DFT results

crystal & system & theory & remark & most stable defect charge state at the valence-band edge of 4H-SiC [e] & most stable charge state when E$_{F}$ lies at the CBM of 4H-SiC [e] \\
\hline
Si_C near the SiO$_{2}$/4H-SiC polar-face interfaces (model 3) & 0.5 Å into 4H-SiC from interface 2 (C face, (000$\bar{1}$), 4H-SiC/SiO$_{2}$), site bonded to 4 Si & HSE & one site in one model; shallow levels aren't counted; includes a wider rearrangement of the stack & 1 & 0.00 \\